DFT results

- C₈H₂₂Al₂F₂N₂O₈P₂ (space group P1̄): r2SCAN+rVV10 shear modulus G 8.9 GPa, Young's modulus 23.2 GPa, negative ratio of transverse to axial strain 0.31, mass per unit volume 1.69 g/cm3, hydrostatic bulk modulus 18.9 GPa, universal anisotropy index A^U 4.1
- Rb₂TiI₄Br₂ (space group C2/m): r2SCAN + spin-orbit coupling magnitude of the valence-band spin splitting 0.00 meV, VB spin-splitting coefficient α 0.00 eV Å, CB spin splitting 0.00 meV, spin-splitting coefficient αCB 0.00 eV Å
- FeRhF6 (space group P-31c): r2SCAN+U calculated Eg 1.6 eV
- Nd(NH₂SO₃)₃·2H₂O (space group P1̄): r2SCAN+rVV10 (remark: 4f levels left out) pressure coefficient of the band gap dE_g/dP 106 meV/GPa, calculated volume deformation potential of the band gap aV -2.85 eV, calculated volume deformation potential of the minimum direct band gap -2.59 eV, hydrostatic bulk modulus 26.8 GPa
- Cs₂CuPdO₄ (space group Amm2): r2SCAN+U magnetization 0.063 T, spin polarisation P(EF) -100 %
- KNaEuTaO5 (space group P4/nmm): DFT-r2SCAN K 3p orbital occupancy per atom 6.0, occupied K 3p band center relative to the valence band maximum -12.92 eV, Eu 5d orbital occupancy per atom 1.1, occupied Eu 5d band center relative to the valence band maximum -2.94 eV, Eu 4f orbital occupancy per atom 6.2, occupied Eu 4f band center relative to the valence band maximum -0.75 eV
- C₁₂H₉N₃O₂S (space group P1̄): r2SCAN+rVV10 hole eff. mass (18° from a) 1.7 m_0, mh* (5° from b) 2.9 m_0, hole effective mass at 6° from the c* axis 20 m_0
- BaMgCuGa (space group R3m): DFT-r2SCAN E_f -0.2 eV atom⁻¹
- SrIrAs (space group P2₁3): DFT-r2SCAN imaginary dielectric function ε2 (interband only) at 3 eV 11, imaginary dielectric function ε2 (interband only) at 5 eV 5.1
- V₆Au₂CN (space group P4/mmm): DFT-r2SCAN shear modulus G 131 GPa, Young's modulus 321 GPa, negative ratio of transverse to axial strain 0.22, mass per unit volume 9.40 g/cm3, hydrostatic bulk modulus 192 GPa, universal anisotropy index A^U 0.09
- LaMgZnGe₂ (space group I4̄m2): DFT-r2SCAN absorptive part ε2 of the interband dielectric function averaged from 800 to 2500 nm 21
- Sr₃Rh₄Si₄ (space group Immm): DFT-r2SCAN Rh–Si nearest-neighbor distance 2.36 Å, Sr–Rh nearest-neighbor distance 3.18 Å, Sr–Si nearest-neighbor distance 3.22 Å
- Ba₂Au₇Ga (space group P4̄m2): DFT-r2SCAN real part of the dielectric function at 633 nm -5.6, imaginary permittivity ε″ at 633 nm 17
- AgBiMo₄O₁₄ (space group I4): DFT-r2SCAN mean Bader charge on silver atoms 0.83 e, mean Bader charge on bismuth atoms 2.22 e, mean Bader charge on molybdenum atoms 2.72 e, mean Bader charge on oxygen atoms -1.00 e
- BiMgInBr₆ (space group P3̄1c): r2SCAN+rVV10 shifted to the HSE06 gap n∞ 2.14, optical dielectric constant 4.59, refractive index n (λ = 589 nm) 2.28, long-wavelength Δn 0.024, birefringence at 589 nm 0.023, V-number 9.9
- Rb₂UBr₅ (space group Pnma): r2SCAN+U fully spin-polarised energy range at the top of the valence band 2.16 eV, opposite-spin conduction band edge above the CBM 0.60 eV